First-principles data

surface reaction CH3CCHC(CH2)O_ads → CH3CCHC(CH)O_ads + H_ads on single-crystal Mo(321) / r2SCAN+rVV10//rev-vdW-DF2 (remark: the same calculation in rev-vdW-DF2 missed its lab check) / activation energy (E_a) relative to the adsorbed reactant state 0.82 eV
hexagonal La2O3 (space group P-3m1, trigonal), complex formed by a N atom occupying an O lattice site and the O vacancy (N_O–V_O), charge +1, on the O site with 4 La at 2.37 to 2.45 Å and the O site with 6 La at 2.73 Å, atom: N with 6 La at 2.51 to 2.98 Å and 2 O at 3.16 Å, part of the defect / HSE06 ΔSCF on r2SCAN geometries (remark: such values missed their lab check) / N 1s core-level shift with respect to N_O in the -1 charge state 0.26 eV